{"formula": "monoclinic ZrTaSe4", "sg": "C2/c", "xc": "PBE+D3(BJ)", "formation energy from the elements [eV atom⁻¹]": -1.05}
{"formula": "orthorhombic AlGaAsP", "sg": "I2_12_12_1", "xc": "PBE", "a-axis lattice constant [angstrom]": 5.628, "cell parameter along the b axis [angstrom]": 5.628, "c-axis length [angstrom]": 11.21}